PET-OMat-S (machine-learned potential) gives LaPd4Zn (Cmmm) (-4.5% biaxial strain in the (100) plane, other dimensions held) a min. optical phonon freq. at Γ (imag. as negative) of 47.73 cm-1.